First-principles data

Crystal & Space group & Theory & Density [g/cm³] & Energy above competing phases [meV/atom] & Cohesive energy [eV/atom] & States at Fermi level [per eV per atom] \\
\hline
Sc$_4$V$_6$C$_9$ & No. 12 & r2SCAN & 4.88 & 46 & 6.54 & 0.35 \\